Simulation summary

trigonal Ga5AlP5Sb (space group #156), using the Ga5AlAs5Sb cell parameters | HSE03 (remark: doubtful: the step to a band edge, which was taken from another method's bands, may not hold here) | calculated energy gap: 0.0 eV
orthorhombic CrV4TaO12 (space group #65) | PBE | density of electronic states g(E) within roughly 0.4 eV on either side of the Fermi level: 0.400 states/eV per atom | spin polarization ratio near the Fermi energy: 90.70 % | largest single-site spin moment (m_max): 2.615 Bohr magnetons